formula & case & theory & remark & isotropic part of the nitrogen-14 hyperfine tensor [MHz] & dipolar hyperfine coupling T of ¹⁴N (A∥ = A_iso + 2T) [MHz] & CQ(¹⁴N) [MHz] & spin-up minus spin-down electron count in the atom's Voronoi cell [electrons] \\
\hline
AlN & Mo_Al defect, charge 0, spin 1/2, about Cs symmetry, nucleus: N with 3 Al at 1.87 Å and 1 Mo at 2.22 Å, 2.22 Å from the atom with the most spin & DD-PBE0 on HSE06 geometries & the ground state is unsure & -2.34 & 1.28 & 0.89 & 0.019 \\
c-BN & (C_B–V_B) defect complex, charge -1, spin 1/2, about Cs symmetry, nucleus: N with 4 B at 1.56 to 1.59 Å, 2.43 Å from the atom with the most spin & DD-PBE0 on HSE06 geometries & - & 7.59 & 2.43 & 0.08 & 0.038 \\
GaN & Nb_Ga defect, charge 0, spin 1, about C3v symmetry, nucleus: N with 4 Ga at 1.94 to 1.96 Å, 5.07 Å from the atom with the most spin, mean of 3 alike & PBEsol on HSE06 geometries & - & 2.38 & 0.10 & -0.01 & 0.006 \\
beta-N₄Si₃ & Pd_Si defect, charge -3, spin 1/2, about C1 symmetry, nucleus: N with 2 Si at 1.63 to 1.65 Å and 1 Pd at 2.01 Å, 2.01 Å from the atom with the most spin & DD-PBE0 on HSE06 geometries & - & 7.63 & 2.13 & -1.61 & 0.043 \\
sinoite (N₂OSi₂) & Ni_Si defect, charge -1, spin 3/2, about C1 symmetry, nucleus: N with 2 Si at 1.68 Å and 1 Ni at 1.87 Å, 1.87 Å from the atom with the most spin & DD-PBE0 on HSE06 geometries & - & 11.1 & 2.12 & -1.67 & 0.181 \\